crystal	space group	system	functional	remark	result
orthorhombic BaPbO3	Imma, no. 74	-	HSE06@PBE	-	theoretical energy band gap 0.48 eV
tetragonal CsMn2P2	I4/mmm, no. 139	copper incorporated on the manganese sublattice (CuMn), with 25% copper	SCAN	-	average DOS within approximately ±0.4 eV of the Fermi level 0.368 states/eV per atom; spin polarization near the Fermi level 38.03 %; total magnetization of the cell 6.024 Bohr magnetons; largest atomic spin magnetic moment 3.234 Bohr magnetons
GaAl6SiAs8	P1	close pair	GFN1-xTB (tight binding)	-	pairwise interaction energy ΔE_int (positive = repulsive) -0.751 eV
tetragonal CaFCl	P4/nmm, no. 129	neutral vacancy on the chlorine sublattice (VCl), biaxial ε∥ = +0.75% on (001), 24 atoms/cell	DFT-r2SCAN	doubtful	total magnetization of the cell 1 Bohr magnetons